* hydroxylated anatase TiO2(001), with 4.7 terminal OH per nm², N atom (in C8H20N2Ti; bonded to 2 C and Ti; one of 2 alike) of the adsorbed product of the step O-H* + O-Ti(NEt2)3* → (O)2Ti(NEt2)2* + HNEt2 (earlier: Ti(NEt2)4 binds at O-H and loses NEt2 as HNEt2), coverage 0.78 per nm²: r2SCAN on r2SCAN+rVV10 geometries (remark: the real surface's full reconstruction is left out; the product may have lower forms) Bader charge of N (ground state) -1.22 e, Bader charge of N (with the core hole, counting its charge) -1.18 e, adsorbate's gain of Bader electrons with the core hole (which overstates the charge transfer) 0.27, range of the initial-state N 1s shifts over the like atoms (highest less lowest) 0.19 eV
* NiSi2 in Fm-3m, interstitial N, most stable site, N next to 2 Si and 1 Ni: DFT (r2SCAN) Bader charge of N -2.00 e, Bader volume of N 12.3 Å³
* bare β-Si3N4 (0001) surface, N atom (bonded to 2 C and Hf, and to Si of the surface; one of 3 alike) of intact adsorbed Hf(NEtMe)4, coverage 0.67 per nm²: r2SCAN on r2SCAN+rVV10 geometries (remark: the surface is metastable, as it has a lower form; partly dissociated, with a bond stretched by over 18%) Bader charge of N (ground state) -1.48 e, Bader charge of N (with the core hole, counting its charge) -1.31 e, adsorbate's gain of Bader electrons with the core hole (which overstates the charge transfer) 0.23, range of the initial-state N 1s shifts over the like atoms (highest less lowest) 0.11 eV
* pristine Mo(110), N atom (bonded to 2 C and Si, and to Mo of the surface) of intact adsorbed SiH2(NMe2)2, coverage 0.89 per nm²: r2SCAN on r2SCAN+rVV10 geometries Bader charge of N (ground state) -1.46 e, Bader charge of N (with the core hole, counting its charge) -1.31 e, adsorbate's gain of Bader electrons with the core hole (which overstates the charge transfer) 0.58
* bare Si0.5Ge0.5(100) in the p(2×2) buckled-dimer reconstruction, N atom (in C2H6N; bonded to 2 C, and to Si of the surface) of reacted HfCp(NMe2)3 (split into C9H17HfN2 (on Ge) and C2H6N (on Si)), coverage 0.82 per nm²: r2SCAN on r2SCAN+rVV10 geometries (remark: one random arrangement of the alloy; other products may be lower) Bader charge of N (ground state) -1.57 e, Bader charge of N (with the core hole, counting its charge) -1.35 e, adsorbate's gain of Bader electrons with the core hole (which overstates the charge transfer) 0.19
* ordered Hf0.5Zr0.5O2 in Pc, La–N complex (La_Hf–N_O), polar orthorhombic phase, Hf and Zr in alternate (001) planes, charge 0, on the O site with 2 Hf at 2.12 to 2.24 Å and 2 Zr at 2.15 to 2.26 Å, atom: N with 1 O at 1.52 Å, 1 Hf at 2.14 Å, 2 Zr at 2.14 to 2.40 Å and 1 La at 2.50 Å, part of the defect: DFT (r2SCAN) Bader charge of N (ground state) -0.97 e
* bare GaN (10-10) substrate, surface N atom (bonded to 3 Ga, and to Ti of the adsorbate; 0.1 Å below the adsorbate-free surface's top heavy atom; one of 2 alike) beside intact adsorbed TiCl4, coverage 1.01 per nm²: r2SCAN on r2SCAN+rVV10 geometries (remark: partly dissociated, with a bond stretched by over 18%) Bader charge of N (ground state) -1.50 e, Bader charge of N (with the core hole, counting its charge) -1.31 e
* pristine Co(0001), N atom (bonded to N, and to Co of the surface) of intact adsorbed N2, coverage 1.19 per nm²: r2SCAN on r2SCAN+rVV10 geometries Bader charge of N (ground state) -0.55 e, Bader charge of N (with the core hole, counting its charge) -0.88 e, adsorbate's gain of Bader electrons with the core hole (which overstates the charge transfer) 0.96
* h-boron nitride, Be–vacancy complex (Be_B–V_N), at the measured lattice, charge +2, atom: N with 2 B at 1.39 to 1.44 Å and 1 Be at 1.57 Å, 1.6 Å from the defect: DFT (r2SCAN) Bader charge of N (ground state) -2.25 e, change in the Bader charge of N (from the perfect crystal) -0.03 e
* pristine Al(111), N atom (bonded to 2 C and Zr; one of 2 alike) of intact adsorbed Zr(NMe2)4, coverage 0.91 per nm²: r2SCAN on r2SCAN+rVV10 geometries Bader charge of N (ground state) -1.27 e
* α-cristobalite SiO2(101) with 4.9 single silanols per nm², N atom (in C4H11N2Sb; bonded to 2 C and Sb) of the adsorbed product of the step O-Sb(NMe2)2* + H → O-Sb(NMe2)(NMeCH2)* + H2 (earlier: Sb(NMe2)3 binds at O-H and loses NMe2 as HNMe2), coverage 0.61 per nm²: r2SCAN on r2SCAN+rVV10 geometries (remark: the product may have lower forms; less sure, as electrons probably drifted into a level that the hole pulls down) Bader charge of N (with the core hole, counting its charge) -1.25 e, adsorbate's gain of Bader electrons with the core hole (which overstates the charge transfer) 0.13
* bare AlN (10-10) substrate, surface N atom (bonded to 3 Al, and to Si of the adsorbate; 0.2 Å above the adsorbate-free surface's top heavy atom) beside reacted SiHCl3 (split into Cl2HSi (on Al and N) and Cl (on Al)), coverage 1.08 per nm²: r2SCAN on r2SCAN+rVV10 geometries (remark: other products may be lower) Bader charge of N (ground state) -2.36 e, Bader charge of N (with the core hole, counting its charge) -1.77 e